B3LYP-D4/C-PCM predicts that the transition state in the aqueous cleavage of the Zr-N bond of ZrF3-NHZr(OH)3 (a cluster model of the oxidised surface of a nitride of Zr) by acid hydrolysis with H3O⁺ (3 further explicit waters, etchant at 1 mol/L, hydrolysis; at this point: Zr-N breaks and H transfer) has a d(Zr–N) for the bond to the leaving group of 3.303 angstrom and a magnitude of the imaginary vibrational frequency of 49 1/cm.
B3LYP-D4/C-PCM gives TS1 for aqueous HF cleavage of the Zr-N bond in ZrF3-NH2, a cluster for the oxidised Zr nitride surface (3 further explicit waters, etchant at 1 mol/L, a path on which the metal first binds the new group; at this point: Zr-F forms and H transfer) a d(Zr–N) for the bond to the leaving group of 2.327 angstrom, a magnitude of the imaginary vibrational frequency of 121 1/cm, an internuclear distance of the nascent Zr–F bond of 3.041 angstrom and an angle between the incoming and leaving groups at the reaction center of 146 °.
ωB97X-D3(BJ) predicts that the pre-reaction complex of the gas-phase protonolysis Zr(N(CH3)2)4 + HCOOH → Zr(N(CH3)2)3(HCOO) + HN(CH3)2 (2S+1 = 1) has a Zr-N bond length (bond that breaks during the reaction) of 2.14 angstrom, a Zr-N Mayer bond order (bond broken by the reaction) of 0.65, a H-O bond length (bond that breaks during the reaction) of 1.05 angstrom, a H-O Mayer bond order (bond broken by the reaction) of 0.78, a zirconium–oxygen distance for the bond that the reaction forms of 3.64 angstrom and a bond order (Mayer) of the Zr–O bond formed on going from reactants to products of 0.06.
B3LYP-D4/C-PCM predicts that the first transition state in the aqueous cleavage of the Zr-N bond of Zr(OH)3-NHZr(OH)3 (a cluster model of the oxidised surface of a nitride of Zr) by HF2⁻ (3 further explicit waters, etchant at 1 mol/L, a path on which the metal first binds the new group; at this point: Zr-F forms) has a d(Zr–N) for the bond to the leaving group of 2.231 angstrom, an internuclear distance of the nascent Zr–F bond of 3.011 angstrom and an angle between the incoming and leaving groups at the reaction center of 82 °.